DFT results

When Na at the Pd position (Na_Pd) in CoO₂Pd delafossite (sublattice concentration 1/7) is calculated with r2SCAN, the substitution energy is -0.56 eV.

We ran r2SCAN+rVV10 on Au at the Fe position (Au_Fe) (12-fold site) in Al₈Fe₅ (space group I4̄3m) (sublattice concentration 1/10) (remark: doubtful: it includes the strain energy of another functional's geometry) and found that its substitution energy is 0.83 eV.

When Cu at the Ir position (Cu_Ir) in A15 IrNb₃ (sublattice concentration 1/8) is calculated with HSE06, the substitution energy is 2.83 eV.

We ran r2SCAN+D3(BJ) on Te at the Se position (Te_Se) (3-fold site) in As₂SSe₂ (space group C2/m) (sublattice concentration 1/12) and found that its substitution energy is 0.35 eV.

When Ta at the Hf position (Ta_Hf) in GeHfTi (space group P31m) (sublattice concentration 1/9) is calculated with PBEsol, the substitution energy is 0.52 eV.

When In at the Sn position (In_Sn) (site 2 of 4) in Au₅GaSn₄ (space group P1) (sublattice concentration 1/12) is calculated with HSE06 (remark: doubtful: it includes the strain energy of another functional's geometry), the substitution energy is -0.29 eV.

We ran HSE06 on Zn substituting for Mg in Mg2Ag5Cu (space group Pbam) (1 in 8) and found that its substitution energy is 0.40 eV.

When Co substituting for Rh (site 1 of 2) in Ti6Rh7Al16 (space group Fm-3m) (1 in 7) is calculated with BEEF-vdW, the substitution energy is 0.98 eV.